ScGe2SbSe5 (space group P3m1), sheet, 1 layer
functional: rev-vdW-DF2
mean distance to the nearest neighbour: 2.759 Å
height between the outermost atoms: 13.13 Å
lattice constant a: 3.966 Å

SnGe2SeTe2 (space group P3m1), (11-20) slab, 4.2 Å film
functional: GGA-PBEsol
mean distance to the nearest neighbour: 2.684 Å
distance between the film's outermost nuclei: 2.268 Å
shortest distance between two atoms: 2.541 Å

HfTiO4 (space group I-4m2), (100) surface, 7.7 Å film
functional: DFT-LDA
mean distance to the nearest neighbour: 1.887 Å
distance between the film's outermost nuclei: 6.550 Å
shortest distance between two atoms: 1.748 Å

Ir2Ni (space group P-3m1), (0001) surface, 19.2 Å film
functional: GGA-PBE
mean distance to the nearest neighbour: 2.584 Å
distance between the film's outermost nuclei: 16.88 Å
shortest distance between two atoms: 2.562 Å

Si2CGe (space group I-42d), (110) surface, 5.3 Å film
functional: r2SCAN meta-GGA
mean distance to the nearest neighbour: 1.970 Å
distance between the film's outermost nuclei: 4.757 Å
shortest distance between two atoms: 1.786 Å

TaIrSi2 (space group Pmn2_1), (100) slab, 4.1 Å film
functional: GGA-PBE
mean distance to the nearest neighbour: 2.478 Å
distance between the film's outermost nuclei: 2.608 Å
shortest distance between two atoms: 2.416 Å

Ge4SiC3 (space group P3m1), (11-20) surface, 5.0 Å film
functional: GGA-PBE
mean distance to the nearest neighbour: 1.906 Å
distance between the film's outermost nuclei: 4.760 Å
shortest distance between two atoms: 1.325 Å

CdCl2 (space group R-3m), sheet, 2 layers
functional: PBE+D3(BJ)
mean distance to the nearest neighbour: 2.658 Å
height between the outermost atoms: 8.795 Å
mean spacing of the layers: 5.888 Å